## transport of a substitutional Mn atom with an accompanying vacancy on the Rh sublattice along the Σ3 (111)[1-10] symmetric tilt grain boundary of CsCl-prototype RhAl
r2SCAN results
remark: not checked against measurements
defect segregation energy with respect to bulk RhAl (negative = bound): -0.92 eV